H2SO4 (P2_1/c) by r2SCAN+rVV10 shifted to the HSE06 gap => refractive index extrapolated to infinite wavelength 1.56, high-frequency dielectric constant ε∞ 2.45, real part of the complex refractive index at 589 nm 1.57, long-wavelength refractive-index anisotropy 0.062, refractive-index anisotropy at 589 nm 0.063, Abbe value 90
Rb3GaF6 (P-1) by r2SCAN shifted to the HSE06 gap => refractive index extrapolated to infinite wavelength 1.43, high-frequency dielectric constant ε∞ 2.04, real part of the complex refractive index at 589 nm 1.44, long-wavelength refractive-index anisotropy 0.002, refractive-index anisotropy at 589 nm 0.002, Abbe value 100
Sr2SbH (P4/nmm) by r2SCAN+rVV10 shifted to the HSE06 gap => refractive index extrapolated to infinite wavelength 2.75, high-frequency dielectric constant ε∞ 7.59, real part of the complex refractive index at 589 nm 3.26, long-wavelength refractive-index anisotropy 0.013, refractive-index anisotropy at 589 nm 0.020, threshold energy for direct absorption of 1 per micrometer 1.78 eV
α-NaAlO2 by r2SCAN shifted to the HSE06 gap => refractive index extrapolated to infinite wavelength 1.64, high-frequency dielectric constant ε∞ 2.69, real part of the complex refractive index at 589 nm 1.65, long-wavelength refractive-index anisotropy 0.016, refractive-index anisotropy at 589 nm 0.016, Abbe value 74; vs experimental value: NaAlO2 (Pna21): refractive index 1.566 (at 589 nm)
Li3Ca2TaS6 (C2/m) by r2SCAN shifted to the HSE06 gap => refractive index extrapolated to infinite wavelength 2.46, high-frequency dielectric constant ε∞ 6.07, real part of the complex refractive index at 589 nm 2.74, long-wavelength refractive-index anisotropy 0.039, refractive-index anisotropy at 589 nm 0.045, threshold energy for direct absorption of 1 per micrometer 2.60 eV
Cs2LiAgSe2 (Ibam) by r2SCAN+rVV10 shifted to the HSE06 gap => refractive index extrapolated to infinite wavelength 2.23, high-frequency dielectric constant ε∞ 4.96, real part of the complex refractive index at 589 nm 2.38, long-wavelength refractive-index anisotropy 0.051, refractive-index anisotropy at 589 nm 0.079, threshold energy for direct absorption of 1 per micrometer 2.64 eV
Tl3TeF (Pm-3m) by r2SCAN+rVV10 shifted to the HSE06 gap => refractive index extrapolated to infinite wavelength 3.68, high-frequency dielectric constant ε∞ 13.5, real part of the complex refractive index at 589 nm 3.91, threshold energy for direct absorption of 1 per micrometer 1.12 eV, calculated optical absorption onset relative to Eg 0.73 eV, threshold energy for direct absorption of 10 per micrometer 1.56 eV
C18H16N4O (C2/c) by r2SCAN+rVV10 shifted to the HSE06 gap => refractive index extrapolated to infinite wavelength 1.86, high-frequency dielectric constant ε∞ 3.46, real part of the complex refractive index at 589 nm 1.95, long-wavelength refractive-index anisotropy 0.475, refractive-index anisotropy at 589 nm 0.600, Abbe value 12